First-principles data

## P6_3mc GaN with a substitutional Hg_Ga concentration of 6.1×10²⁰ cm⁻³ (1.39% of Ga sites), periodically repeated neutral dopants, lattice constants fixed at the undoped r2SCAN values, no SOC
LAK on r2SCAN geometries results
remark: not checked against measurements; its carriers are neither clearly free nor bound
E_C(doped) − E_C(undoped) with the host cores aligned: -0.020 eV
spectral weight retained by the conduction band edge: 99 %
Hg character of the CBM: 1.6 %
conduction band edge spin splitting (minority minus majority): 0.019 eV

## cubic BN (F-43m) with Cd on 3.12% of the B sites (2.7×10²¹ cm⁻³), periodic array of neutral dopants, at the undoped r2SCAN lattice, no spin-orbit coupling
TASK on r2SCAN geometries results
remark: not checked against measurements
E_C(doped) − E_C(undoped) with the host cores aligned: 0.173 eV
spectral weight retained by the conduction band edge: 92 %
Cd character of the CBM: 6.4 %
conduction band edge spin splitting (minority minus majority): 0.008 eV

## 3C-SiC (F-43m) containing 3.0×10²¹ cm⁻³ of substitutional Cd_Si (6.25% of the Si sublattice), periodically repeated neutral dopants, lattice constants fixed at the undoped r2SCAN values, no SOC
HSE06 on r2SCAN geometries results
remark: not checked against measurements; its carriers are neither clearly free nor bound
E_C(doped) − E_C(undoped) with the host cores aligned: 0.355 eV
spectral weight retained by the conduction band edge: 86 %
Cd character of the CBM: 7.1 %

## P-doped 2H-MoTe2 (P63/mmc) with 1% of Te sites substituted (2.6×10²⁰ cm⁻³), ordered uncharged dopants in a bulk layered crystal, r2SCAN+rVV10-optimized lattice of the undoped material, spin-orbit effects ignored
r2SCAN on r2SCAN+rVV10 geometries results
remark: not checked against measurements
E_C(doped) − E_C(undoped) with the host cores aligned: 0.016 eV
spectral weight retained by the conduction band edge: 98 %
P character of the CBM: 0.1 %
conduction band edge spin splitting (minority minus majority): 0.009 eV

## cubic BN (F-43m) doped with Zn on 3.12% of the B sites (2.7×10²¹ cm⁻³), periodically repeated neutral dopants, lattice constants fixed at the undoped r2SCAN values, no SOC
HSE06 on r2SCAN geometries results
remark: not checked against measurements; its carriers are neither clearly free nor bound
E_C(doped) − E_C(undoped) with the host cores aligned: 0.108 eV
spectral weight retained by the conduction band edge: 96 %
Zn character of the CBM: 4.4 %

## InAlP2 (P-4m2) with Ge replacing 6.25% of the P atoms, i.e. 1.4×10²¹ Ge atoms per cm³, atomically ordered alloy, neutral dopants on a regular lattice, r2SCAN cell of the dopant-free crystal, SOC off
TASK on r2SCAN geometries results
remark: not checked against measurements; its carriers are neither clearly free nor bound
E_C(doped) − E_C(undoped) with the host cores aligned: 0.047 eV
spectral weight retained by the conduction band edge: 99 %
Ge character of the CBM: 1.6 %
conduction band edge spin splitting (minority minus majority): 0.022 eV

## 4H polytype of SiC (P6₃mc) with beryllium substituted for 2.78% of its silicon atoms (1.3×10²¹ dopants per cm³), neutral dopant in a periodic supercell, hexagonal site with 4 C neighbors, undoped r2SCAN lattice parameters, 3m site symmetry, without SOC
HSE06 on r2SCAN geometries results
remark: not checked against measurements; another form is close in energy, and other methods may prefer it; its carriers are neither clearly free nor bound
E_C(doped) − E_C(undoped) with the host cores aligned: 0.131 eV
spectral weight retained by the conduction band edge: 99 %
Be character of the CBM: 0.2 %

## 2H-WS2 (P63/mmc) with Ti on 4.17% of the W sites (7.7×10²⁰ cm⁻³), bulk layered crystal, periodic array of neutral dopants, at the undoped r2SCAN+rVV10 lattice, no spin-orbit coupling
HSE06 on r2SCAN+rVV10 geometries results
remark: not checked against measurements
E_C(doped) − E_C(undoped) with the host cores aligned: 0.064 eV
spectral weight retained by the conduction band edge: 97 %
Ti character of the CBM: 0.8 %